With r²SCAN on rescaled PBEsol geometries, we obtain for a free-standing 1.1 nm thick (110) film of Co [Fm-3m] (9 atomic layers) (remark: a lower magnetic state may have been missed) a density of states at the Fermi level of 0.813 states/(eV atom).

Calculations on randomly placed V atoms on Ti sites in TiSi2 [Fddd] (2.9 per 100 lattice sites, or 9% of the Ti sites) with LDA on PBEsol geometries yield a density of states at the Fermi level of 0.36 states/(eV atom).